DFT results

LDA on r2SCAN+rVV10 geometries run on unsupported orthorhombic GeO2(001) film (α-PbO2 type, Pbcn, 6 cation layers), Miller indices referred to a 4.3 × 5.3 × 4.8 Å cell, 2×1 surface cell, 2 H2O adsorbed per 46 Å² cell on each surface (remark: not checked against measurements) finished: E_rel (refs. bulk P42/mnm rutile and free H2O, 0 K) = 159.7 meV per cation, bulk energy of the corresponding polymorph with respect to rutile (P42/mnm) = 91.3 meV per cation